First-principles data

## MgCu2As2 (space group P-3m1)
r2SCAN+rVV10 results
volume per atom: 17.1 Å³/atom

## CuFeRh2O5 (space group Cmcm)
r2SCAN+U results
volume per atom: 10.3 Å³/atom